First-principles data

SrZr3O4F6 (space group Fm-3m, No. 225) by r2SCAN → asymmetry parameter η of the O EFG tensor 0.00, magnitude of the O quadrupole coupling constant 0.147 MHz, highest ν_NQR(O) 0.044 MHz, electric field gradient (EFG) Vzz at fluorine nuclei 8.20 ×10²¹ V/m², asymmetry parameter η of the F EFG tensor 0.04
La2FeC (space group Immm) by r2SCAN+rVV10 → electric field gradient (EFG) Vzz at carbon nuclei -1.68 ×10²¹ V/m², asymmetry parameter η of the C EFG tensor 0.14
CaPtP2O7 (space group Imma, No. 74) by r2SCAN → splitting of the top two valence bands 1.65 eV
Sr8PdGe2 (space group C2/m, No. 12) by r2SCAN → Bader volume averaged over Sr sites 28.4 Å3, Bader volume averaged over Pd sites 66.1 Å3, Bader volume averaged over Ge sites 55.8 Å3
La2Cu3Ga (space group Pmm2) by r2SCAN → plasma energy ħω_p 3.74 eV, RMS Fermi velocity 4.51 ×10⁵ m/s, product of resistivity and mean free path 16.9 ×10⁻¹⁶ Ω m², ωp,min 2.95 eV, maximum Drude plasma frequency 4.20 eV, ρ0λ along the best axis 14.2 ×10⁻¹⁶ Ω m²
V5Mn3 (space group P4/mmm, No. 123) by r2SCAN → real part ε1 of the complex permittivity for 633 nm light 5.0, imaginary part of the dielectric constant at a wavelength of 633 nm 26
Cu2AlF6 (space group Pnnm, No. 58) by r2SCAN → B0 51 GPa
SrY5Zn6 (space group Cmmm, No. 65) by r2SCAN → bare conduction-electron plasma energy Ep 3.57 eV, lowest unscreened intraband plasma energy over electric-field directions 3.04 eV, lowest plasmon excitation energy 12.44 eV, solar absorptance αs (opaque) 46 %, visible transmittance T_vis at a film thickness of 10 nm 28 %, hyperbolic bandwidth 0.00 eV
Ti3Ir5 (space group Cmmm, No. 65) by r2SCAN → real part ε1 of the complex permittivity for 633 nm light 17, imaginary part of the dielectric constant at a wavelength of 633 nm 31
CaLa2VO6 (space group P21/c, No. 14) by r2SCAN+U → second-order elastic constant C11 242 GPa, second-order elastic constant C12 129 GPa, second-order elastic constant C13 101 GPa, second-order elastic constant C22 208 GPa, second-order elastic constant C23 87.2 GPa, second-order elastic constant C33 229 GPa
Sc3Ru3As2P (space group P-62m, No. 189) by r2SCAN → reflectivity for light of wavelength 450 nm 47 %, reflectivity for light of wavelength 550 nm 46 %, reflectivity for light of wavelength 633 nm 47 %, reflectivity for light of wavelength 650 nm 47 %
NH4PO2N2H4 (space group P21/c, No. 14) by r2SCAN+rVV10 → second-order elastic constant C11 58.9 GPa, second-order elastic constant C12 29.9 GPa, second-order elastic constant C13 26.3 GPa, second-order elastic constant C22 39.5 GPa, second-order elastic constant C23 14.3 GPa, second-order elastic constant C33 30.5 GPa
BaSnTe2 (space group P21/c, No. 14) by r2SCAN+rVV10 → ratio of bulk to shear moduli (K/G) 1.74, longitudinal speed of sound 2.42 km/s, S-wave velocity VS 1.38 km/s, average elastic wave velocity vm 1.53 km/s, ΘD 137 K, minimum lattice thermal conductivity 0.26 W/(m K)
AcScO3 (space group Imma) by HSE06 → calculated smallest direct gap 5.72 eV, calculated band gap including spin-orbit coupling 5.67 eV, calculated minimum direct band gap with spin-orbit coupling 5.67 eV
Ba2Bi2O5 (space group P4/mmm, No. 123) by r2SCAN → plasma energy ħω_p 1.39 eV, RMS Fermi velocity 5.16 ×10⁵ m/s, product of resistivity and mean free path 133 ×10⁻¹⁶ Ω m², ωp,min 1.24 eV, maximum Drude plasma frequency 1.46 eV, ρ0λ along the best axis 119 ×10⁻¹⁶ Ω m²
Sr2CdRuO6 (space group C2/m, No. 12) by r2SCAN → D(EF) 0.56 per eV per atom
KCaPrCl6 (space group P-31c) by r2SCAN+rVV10 → ab-plane hole mass 13 mₑ, c-axis hole effective mass 1.7 mₑ
Sr2BiNiO6 (space group P21/c, No. 14) by r2SCAN+U → enthalpy of formation -1.9 eV/atom
Sc5HfNi6 (space group Immm, No. 71) by r2SCAN → second-order elastic constant C44 51.0 GPa, second-order elastic constant C55 48.7 GPa, second-order elastic constant C66 50.2 GPa
NH4CsBr2 (space group I41/amd) by r2SCAN → 4p orbital population per Br atom (occupied states) 5.8, normalized first moment of the occupied Br 4p projected density of states about the VBM -0.35 eV
Na6TiCl8 (space group R-3m, No. 166) by r2SCAN+U → electric field gradient (EFG) Vzz at titanium nuclei 4.68 ×10²¹ V/m², asymmetry parameter η of the Ti EFG tensor 0.00, magnitude of the Ti quadrupole coupling constant 28.0 MHz, highest ν_NQR(Ti) 5.99 MHz
La5AgAu4 (space group P4/mmm, No. 123) by r2SCAN → second-order elastic constant C11 91.8 GPa, second-order elastic constant C12 55.2 GPa, second-order elastic constant C13 55.1 GPa, second-order elastic constant C33 93.4 GPa, second-order elastic constant C44 19.7 GPa, second-order elastic constant C66 20.0 GPa
Zr4IrSi (space group P4/mcc, No. 124) by r2SCAN → real part ε1 of the complex permittivity for 633 nm light -1.8, imaginary part of the dielectric constant at a wavelength of 633 nm 20
K2HgPdF6 (space group P21/c, No. 14) by r2SCAN → Bader volume averaged over K sites 19.7 Å3, Bader volume averaged over Hg sites 20.2 Å3, Bader volume averaged over Pd sites 21.3 Å3, Bader volume averaged over F sites 15.5 Å3
Ca3Mg2Al (space group P4/mmm) by r2SCAN → bare conduction-electron plasma energy Ep 4.88 eV, lowest unscreened intraband plasma energy over electric-field directions 4.67 eV, lowest plasmon excitation energy 10.54 eV, −ε1/ε2 at 633 nm 0.57, solar absorptance αs (opaque) 32 %, visible transmittance T_vis at a film thickness of 10 nm 37 %
Ga2GeBi (space group I-42d) by r2SCAN+rVV10 → real part ε1 of the complex permittivity for 633 nm light 2.8, imaginary part of the dielectric constant at a wavelength of 633 nm 9.1
Cu3Ga2(SeO3)6 (space group P21/c) by r2SCAN → B0 61 GPa
MnInF6 (space group P-1, No. 2) by r2SCAN+U → Curie temperature 4.4 K, mean-field estimate of the ordering temperature 5.8 K, Weiss temperature 5.8 K, bandwidth of the spin-wave dispersion 1.2 meV, stiffness constant D in the magnon dispersion E = Dq² 3.1 meV Å², micromagnetic exchange constant 0.05 pJ/m
SmZnTl (space group P63/mmc) by r2SCAN → bare conduction-electron plasma energy Ep 3.34 eV, lowest unscreened intraband plasma energy over electric-field directions 2.17 eV, lowest plasmon excitation energy 11.77 eV, −ε1/ε2 at 633 nm 0.05, solar absorptance αs (opaque) 45 %, visible transmittance T_vis at a film thickness of 10 nm 31 %
MgMn6Ge6 (space group Immm, No. 71) by r2SCAN → 3d orbital population per Mn atom (occupied states) 5.8, Mn 3d-band center vs. EF (occupied states) -2.69 eV, 4s orbital population per Ge atom (occupied states) 1.5, Ge 4s-band center vs. EF (occupied states) -9.07 eV, 4p orbital population per Ge atom (occupied states) 3.1, Ge 4p-band center vs. EF (occupied states) -3.68 eV
Si3As4 (space group P-43m, No. 215) by r2SCAN → splitting of the top two valence bands 0.00 eV
La6PdSn2 (space group P-62m, No. 189) by r2SCAN → enthalpy of formation -0.7 eV/atom